When monoclinic sodium hexafluoroferrate is calculated with DFT-r2SCAN, the density ρ is 3.22 g/cm³, the decomposition energy (negative if stable) is -30 meV atom⁻¹ and the cohesive energy per atom is 4.20 eV/atom.
We ran r²SCAN+U on MgZnGa2O5 (space group P2/m, #10) (no spin) and found that its density ρ is 5.66 g/cm³.
We ran r²SCAN+rVV10 on CoTe2 (space group R-3m) and found that its density ρ is 6.99 g/cm³, its cohesive energy per atom is 3.45 eV/atom and its total DOS at the Fermi energy is 0.521 per eV per atom. Experiment gives CoTe2 (marcasite, Pnnm) a density of 8 g/cm³ (from X-ray cell) and a cohesive energy of 3.1 eV per atom (atomization enthalpy at 298 K, emf cell).
We ran DFT-r2SCAN on Zr3O2 (space group P3121, #152) and found that its density ρ is 6.69 g/cm³, its decomposition energy (negative if stable) is 18 meV atom⁻¹, its cohesive energy per atom is 6.89 eV/atom and its total DOS at the Fermi energy is 0.22 per eV per atom.
We ran DFT-r2SCAN on dysprosium vanadate (space group P21/c, #14) and found that its density ρ is 6.22 g/cm³ and its decomposition energy (negative if stable) is 79 meV atom⁻¹.
When Sr2Nb2O5 (space group I4/mmm, #139) is calculated with DFT-r2SCAN, the density ρ is 5.69 g/cm³, the decomposition energy (negative if stable) is 45 meV atom⁻¹, the cohesive energy per atom is 6.28 eV/atom and the total DOS at the Fermi energy is 0.24 per eV per atom.
When MgAl4V3B4O16 (space group P21/m, #11) is calculated with r²SCAN+U, the density ρ is 3.87 g/cm³ and the decomposition energy (negative if stable) is 9 meV atom⁻¹.
When hexagonal nickel nitride is calculated with r²SCAN+rVV10, the density ρ is 8.30 g/cm³, the cohesive energy per atom is 4.88 eV/atom and the total DOS at the Fermi energy is 0.521 per eV per atom. In experiments on Ni3N (hexagonal, P6322), the density is 7.66 g/cm³.
When InSiS (space group R-3m, #166) is calculated with r²SCAN+rVV10, the density ρ is 3.98 g/cm³, the decomposition energy (negative if stable) is 35 meV atom⁻¹ and the cohesive energy per atom is 3.95 eV/atom.
We ran DFT-r2SCAN on LaGa3O6 (space group Pna21) and found that its density ρ is 6.16 g/cm³, its decomposition energy (negative if stable) is 37 meV atom⁻¹ and its cohesive energy per atom is 5.44 eV/atom.
We ran r²SCAN+rVV10 on AgSc2O2(PO4) (space group P-1, #2) and found that its density ρ is 4.55 g/cm³, its decomposition energy (negative if stable) is 48 meV atom⁻¹ and its cohesive energy per atom is 6.12 eV/atom.
We ran r²SCAN+U on LiWO3 (space group Cc) and found that its density ρ is 7.68 g/cm³, its decomposition energy (negative if stable) is 38 meV atom⁻¹ and its total DOS at the Fermi energy is 0.05 per eV per atom.
When ScNiAg3Bi3 (space group P3m1, #156) is calculated with r²SCAN+rVV10, the density ρ is 9.63 g/cm³, the decomposition energy (negative if stable) is 41 meV atom⁻¹ and the total DOS at the Fermi energy is 0.19 per eV per atom.
When potassium cyanide (space group C2/m, #12) is calculated with DFT-r2SCAN, the density ρ is 1.98 g/cm³, the decomposition energy (negative if stable) is 161 meV atom⁻¹ and the cohesive energy per atom is 4.75 eV/atom. Experiment gives KCN (Fm-3m) a density of 1.56 g/cm³ (given as specific gravity).
We ran DFT-r2SCAN on TaW2Ge (space group P4/nmm, #129) and found that its density ρ is 16.08 g/cm³, its decomposition energy (negative if stable) is 112 meV atom⁻¹, its cohesive energy per atom is 7.00 eV/atom and its total DOS at the Fermi energy is 0.44 per eV per atom.
When cubic perovskite SRO is calculated with DFT-r2SCAN, the density ρ is 6.43 g/cm³, the decomposition energy (negative if stable) is 26 meV atom⁻¹, the cohesive energy per atom is 5.35 eV/atom and the total DOS at the Fermi energy is 0.23 per eV per atom. In the lab, SrRuO3 (orthorhombic, Pnma) shows a density of 6.484 g/cm³.
We ran DFT-r2SCAN on ordered W0.5Mo0.5N2 (space group Pmma, #51) and found that its density ρ is 9.81 g/cm³ and its cohesive energy per atom is 5.85 eV/atom.
We ran DFT-r2SCAN on Ba4Si23 (space group Pm-3n, #223) and found that its density ρ is 3.58 g/cm³, its decomposition energy (negative if stable) is 74 meV atom⁻¹, its cohesive energy per atom is 4.41 eV/atom and its total DOS at the Fermi energy is 0.57 per eV per atom.
When Mn2MoO6 (space group P2/c, #13) is calculated with r²SCAN+U, the density ρ is 4.87 g/cm³ and the decomposition energy (negative if stable) is 19 meV atom⁻¹.
We ran r²SCAN+rVV10 on NiBi3 (space group Pnma, #62) and found that its density ρ is 10.90 g/cm³, its cohesive energy per atom is 3.13 eV/atom and its total DOS at the Fermi energy is 0.46 per eV per atom. As measured, NiBi3 (Pnma) has a density of 10.9 g/cm³ (single crystal, X-ray density, X-ray diffraction).
When La2MnIrN4 (space group C2/m, #12) is calculated with DFT-r2SCAN, the density ρ is 8.38 g/cm³, the cohesive energy per atom is 5.61 eV/atom and the total DOS at the Fermi energy is 0.34 per eV per atom.
We ran r²SCAN+U on FeCr3O6 (space group R3) and found that its density ρ is 5.19 g/cm³ and its decomposition energy (negative if stable) is 10 meV atom⁻¹.
We ran DFT-PBEsol on MgVCoPd5 (space group P4/mmm, #123) and found that its density ρ is 9.92 g/cm³, its decomposition energy (negative if stable) is 23 meV atom⁻¹ and its total DOS at the Fermi energy is 0.55 per eV per atom.
When ordered In0.25Al0.75N (space group Cm, #8) is calculated with DFT-r2SCAN, the density ρ is 4.50 g/cm³, the decomposition energy (negative if stable) is 85 meV atom⁻¹ and the cohesive energy per atom is 5.20 eV/atom.
When ZrW (space group Fd-3m) is calculated with DFT-r2SCAN, the density ρ is 11.39 g/cm³, the decomposition energy (negative if stable) is 64 meV atom⁻¹, the cohesive energy per atom is 6.87 eV/atom and the total DOS at the Fermi energy is 0.77 per eV per atom.
We ran DFT-r2SCAN on Na4MoSe5 (space group P1, #1) and found that its density ρ is 3.63 g/cm³, its decomposition energy (negative if stable) is 51 meV atom⁻¹ and its cohesive energy per atom is 3.21 eV/atom.
When CuMgGe3N5 (space group C2, #5) is calculated with DFT-r2SCAN, the density ρ is 5.53 g/cm³, the decomposition energy (negative if stable) is 127 meV atom⁻¹ and the cohesive energy per atom is 4.36 eV/atom.
When Li2MgO2 (space group I41/acd, #142) (no spin) is calculated with r²SCAN+U, the density ρ is 2.35 g/cm³.
When HfTi3O5 (space group P21) is calculated with r²SCAN+U, the density ρ is 6.53 g/cm³, the decomposition energy (negative if stable) is 90 meV atom⁻¹ and the total DOS at the Fermi energy is 0.06 per eV per atom.
When Y2CoVN4 (space group P21/c, #14) is calculated with DFT-r2SCAN, the density ρ is 6.02 g/cm³, the decomposition energy (negative if stable) is 67 meV atom⁻¹ and the cohesive energy per atom is 5.86 eV/atom.
When TiNbN2 (space group R-3m, #166) is calculated with DFT-r2SCAN, the density ρ is 6.94 g/cm³, the decomposition energy (negative if stable) is 99 meV atom⁻¹, the cohesive energy per atom is 6.71 eV/atom and the total DOS at the Fermi energy is 0.41 per eV per atom.
When Fe13Zr2O20 (space group I-4) is calculated with DFT-r2SCAN, the density ρ is 5.31 g/cm³, the decomposition energy (negative if stable) is 77 meV atom⁻¹ and the cohesive energy per atom is 5.56 eV/atom.